Compound & Symmetry & Case & Theory & Remark & Result \\
\hline
hexagonal gallium nitride & - & O–vacancy defect pair (O$_\text{N}$–V$_\text{Ga}$), charge -1, spin 1/2, about C1 symmetry, nucleus: Ga with 4 N at 1.95 to 1.96 Å, 3.49 Å from the atom with the most spin & HSE & - & C$_Q$(⁶⁹Ga) 2.23 MHz; EFG asymmetry parameter η 0.54; net unpaired spin inside the atomic Voronoi polyhedron -0.002 electrons; spin-up minus spin-down p occupation in the atom's PAW sphere -0.001 electrons \\
InGaZnO4 & P2/m & Sn on Ga's site next to a vacancy of Ga, Ga and Zn ordered in rows, charge -1, spin 1/2, about C1 symmetry, nucleus: Ga with 5 O at 1.85 to 2.21 Å, 1.88 Å from the atom with the most spin & PBEsol on HSE06 geometries & this charge is never the stable one & C$_Q$(⁶⁹Ga) -12.2 MHz; net unpaired spin inside the atomic Voronoi polyhedron -0.006 electrons \\
β-gallium(III) oxide & - & Ga-site vacancy (V$_\text{Ga}$), charge -1, spin 1, on the Ga site with 4 O at a mean 1.84 Å, about C2h symmetry, nucleus: Ga with 4 O at 1.82 to 1.86 Å, 4.28 Å from the atom with the most spin, mean of 2 alike & r2SCAN on HSE06 geometries & - & C$_Q$(⁶⁹Ga) 15.3 MHz; net unpaired spin inside the atomic Voronoi polyhedron 0.000 electrons \\